PBEsol predicts that monoclinic AgAu3Pd4V4 in C2 (remark: doubtful) has a minimum first-shell coordination distance d_min of V of 2.694 Å and a distance from vanadium to the furthest atom in its first coordination sphere of 2.809 Å. r2SCAN+D3(BJ) gives monoclinic Se6Sn2V in C2/m a minimum first-shell coordination distance d_min of V of 2.544 Å and a distance from vanadium to the furthest atom in its first coordination sphere of 2.561 Å. r²SCAN gives monoclinic O8SnV3 in P2 a minimum first-shell coordination distance d_min of V of 1.825 Å and a distance from vanadium to the furthest atom in its first coordination sphere of 2.091 Å. r²SCAN gives high-temperature O5V3 in C2/c a minimum first-shell coordination distance d_min of V of 1.826 Å and a distance from vanadium to the furthest atom in its first coordination sphere of 2.129 Å. r²SCAN predicts that monoclinic Mo2V7 in C2/m has a minimum first-shell coordination distance d_min of V of 2.577 Å and a distance from vanadium to the furthest atom in its first coordination sphere of 3.052 Å. r2SCAN+D3(BJ) predicts that monoclinic Te2V has a minimum first-shell coordination distance d_min of V of 2.541 Å and a distance from vanadium to the furthest atom in its first coordination sphere of 2.784 Å.